Task: estimate the r2SCAN+rVV10 result for the etch step (*Si)2(*SiH)SiF + HF(g) → (*Si)2SiF2 + *SiH2 (HF breaking the Si-Si dimer bond; biaxially strained by +2%) on Si(100)-(2×1):H with one H per dimer atom (simulation cell of 1.23 nm²).
Answer: Si-F distance at the transition state (a bond that the reaction forms) 2.02 Å, Si-H distance at the transition state (a bond that the reaction forms) 2.03 Å, fluorine–hydrogen separation in the transition state for the bond that breaks 1.02 angstrom, scissile Si–Si bond length in the transition-state geometry 2.95 angstrom and lower bound on the imaginary frequency of the transition state 351 cm^-1

Task: estimate the r2SCAN+rVV10 result for the etch step (*N)3Si(NH2) + HF(g) + HF(g) → (*N)2SiF(NH2) + *NH + HF(g) (HF breaking the Si-N back bond, with a second HF as the proton's relay) on β-Si<sub>3</sub>N<sub>4</sub>(10-10) slab capped with 4.5 NH<sub>2</sub>/nm² and 4.5 NH/nm² (simulation cell of 1.32 nm²) (remark: the saddle covers only a later part of the step).
Answer: Si-F distance at the transition state (a bond that the reaction forms) 2.24 Å, F-H distance at the transition state (a bond that the reaction forms) 0.98 Å, N-H distance at the transition state (a bond that the reaction forms) 1.03 Å, F-H distance at the transition state (a bond that the reaction breaks, shorter of two) 1.45 Å, F-H distance at the transition state (a bond that the reaction breaks, longer of two) 2.34 Å and silicon–nitrogen separation in the transition state for the bond that breaks 2.01 angstrom

Task: estimate the r2SCAN+rVV10 result for the etch step (*O)3Si(CH3) + HF(g) + HF(g) → (*O)3SiF + CH4(g) + HF(g) (HF replacing CH3, with a second HF as the proton's relay) on a-SiO<sub>2</sub> with Si-CH<sub>3</sub> species at an areal density of 4.1 nm⁻² (four-coordinate Si site, Si-O = 1.61/1.64/1.66 Å and Si-C = 1.84 Å in the initial state, 1.84 Å bond dissociates, 1.45 nm² periodic cell) (remark: one patch of a glass that a learned potential made; one site of one small amorphous model).
Answer: Si-F distance at the transition state (a bond that the reaction forms) 2.30 Å, F-H distance at the transition state (a bond that the reaction forms) 1.18 Å, C-H distance at the transition state (a bond that the reaction forms) 1.20 Å, F-H distance at the transition state (a bond that the reaction breaks, shorter of two) 1.11 Å, F-H distance at the transition state (a bond that the reaction breaks, longer of two) 1.52 Å and silicon–carbon separation in the transition state for the bond that breaks 2.05 angstrom

Q: What does r2SCAN+rVV10 give for the etch step (*GeH)(*Si)2SiF + HF(g) + H2O(g) → (*GeH)(*Si)SiF2 + *SiH + H2O(g) (HF breaking the Si-Si back bond, with H2O as the proton's relay) on Si0.5Ge0.5(100)-(2×1), with one H on each dimer atom (at the Si that starts bonded to F at 1.62, Si at 2.35, Si at 2.36 and Ge at 2.46 Å, whose 2.36 Å bond breaks, 1.22 nm² cell) (remark: one random arrangement of the alloy)?
A: The Si-F distance at the transition state (a bond that the reaction forms) is 1.66 Å, the O-H distance at the transition state (a bond that the reaction forms) is 1.00 Å, the Si-H distance at the transition state (a bond that the reaction forms) is 2.06 Å, the fluorine–hydrogen separation in the transition state for the bond that breaks is 1.57 angstrom, the oxygen–hydrogen separation in the transition state for the bond that breaks is 1.07 angstrom and the scissile Si–Si bond length in the transition-state geometry is 3.09 angstrom.

Task: estimate the r2SCAN+rVV10 result for the etch step (*NH)2(*O)Si(OH) + HF(g) + HF(g) → (*NH)2(*O)SiF + HF(g) + H2O(g) (HF replacing OH, with a second HF as the proton's relay) on amorphous Si<sub>2</sub>N<sub>2</sub>O with NH<sub>2</sub>, OH and NH surface densities of 1.7, 3.4 and 3.4 nm⁻², respectively (Si site, starting coordination 2 O (1.62, 1.66 Å) + 2 N (1.70, 1.73 Å), rupture of the 1.62 Å bond, lateral cell area 1.18 nm²) (remark: one patch of a glass that a learned potential made; one site of one small amorphous model; the saddle covers only a later part of the step; the surface is metastable, as it has a lower form).
Answer: Si-F distance at the transition state (a bond that the reaction forms) 1.68 Å, F-H distance at the transition state (a bond that the reaction forms) 0.95 Å, O-H distance at the transition state (a bond that the reaction forms) 0.97 Å, F-H distance at the transition state (a bond that the reaction breaks, shorter of two) 1.54 Å, F-H distance at the transition state (a bond that the reaction breaks, longer of two) 1.97 Å and silicon–oxygen separation in the transition state for the bond that breaks 2.31 angstrom